Simulation summary

Mo(C6H6)2 adsorbed on methylated amorphous SiO2 (a model of SiOCH), with 2.8 Si-CH3 and 1.4 OH per nm² (1.45 nm² cell) was studied in transition-state theory on optB88-vdW//r²SCAN+rVV10 (remark: not checked against measurements; a structure isn't fully relaxed; one patch of a glass that a learned potential made; the slab may have a lower form), where its Arrhenius E_des for intact molecular desorption at 250 °C equals 0.76 eV, its log10 of the rate constant for non-dissociative desorption in s⁻¹ at 150 °C equals 7.6, its log10 of the rate constant for non-dissociative desorption in s⁻¹ at 250 °C equals 9.3, its log10 of the rate constant for non-dissociative desorption in s⁻¹ at 350 °C equals 10.5 and its log10 of the rate constant for non-dissociative desorption in s⁻¹ at 450 °C equals 11.3.
A Zn atom (bonded to 4 O; 3.46 Å from the defect) at interstitial H (charge +1; as a hydroxyl; nearest metals Zn at 2.4 Å, In at 2.7 Å, In at 2.9 Å, Zn at 2.9 Å and In at 2.9 Å) in a-InGaZnO4 was studied in HSE06 on r²SCAN geometries (remark: such values missed their lab check; a learned potential made the glass; includes a lasting rearrangement of the glass), where its ⁶⁷Zn quadrupole coupling constant (C_Q) equals 18.8 MHz.
a freestanding (110)-oriented HfO2 thin film 8 cation layers thick, cut from the ferroelectric orthorhombic Pca2_1 phase (top and bottom surfaces each with 3 NH replacing oxygen per 36 Å² cell, polar direction c) was studied in r²SCAN+rVV10 (remark: not checked against measurements), where its deviation of the cation interplanar spacing d_1,2 from its bulk value (planes indexed from the surface, averaged over the two film surfaces) equals -1.4 %, its deviation of the cation interplanar spacing d_2,3 from its bulk value (planes indexed from the surface, averaged over the two film surfaces) equals -1.4 %, its deviation of the cation interplanar spacing d_3,4 from its bulk value (planes indexed from the surface, averaged over the two film surfaces) equals 2.7 % and its deviation of the cation interplanar spacing d_4,5 from its bulk value (planes indexed from the surface, averaged over the two film surfaces) equals -1.4 %.
a vacant O site near the interface of orthorhombic-phase Hf0.5Zr0.5O2(100) on amorphous SiO2 (depth 5.9 Å into o-Hf0.5Zr0.5O2 measured from interface 1, 1 Hf + 2 Zr coordination) was studied in HSE (remark: one site in one model; this method missed its lab check), where its isotropic Zr-91 hyperfine coupling constant of the atom with the largest spin density, charge state -1 equals 39.1 MHz.
Within r²SCAN, the 12 O atoms (those within 4 Å of the defect) at an O vacancy (charge 0; the missing O was bonded to 1 In, 2 Ga and 1 Zn; nearest metals Ga at 1.6 Å, Ga at 1.7 Å, Zn at 1.8 Å, In at 2.8 Å and Ga at 3.2 Å) in amorphous 1:3:6 indium-gallium-zinc oxide (remark: not checked against measurements; a learned potential made the glass) is found to have an average initial-state O 1s core-level binding energy shift relative to the same atoms in the defect-free structure of 0.01 eV.
Within harmonic transition-state theory on rev-vdW-DF2, the reaction H2* + O* → OH* + H* on Mo/N-terminated β-Mo2N(001) (remark: this method missed its lab check on barriers) is found to have a log10 of the forward rate constant in s⁻¹ at 200 °C, per site at unit coverages of 7.3, a log10 of the forward rate constant in s⁻¹ at 300 °C, per site at unit coverages of 8.2, a log10 of the forward rate constant in s⁻¹ at 400 °C, per site at unit coverages of 8.9 and a log10(k_rev/s⁻¹) at 300 °C, per site at unit coverages of 8.2.
PF adsorbed on Ni/Si-terminated NiSi(111) was studied in rev-vdW-DF2 (remark: this method missed its lab check), where its formation energy w.r.t. HF(g) + PH3(g) + H2(g) equals -1.27 eV.
vacancy-compensated Sr-doped Pca2₁ ZrO2, Sr on 3.12% of cation sites and vacancies on 1.56% of O sites ((001) thin film under -1% epitaxial strain, equal biaxial, one Zr31SrO63 SQS supercell, single-domain, Cartesian 1 along the longest lattice vector of the polar cell, 3 along +P with fluorite as the zero of polarization) was studied in r²SCAN+rVV10 (remark: not checked against measurements), where its effective d33 of a film clamped by its substrate, along the film normal equals -3.58 pm/V.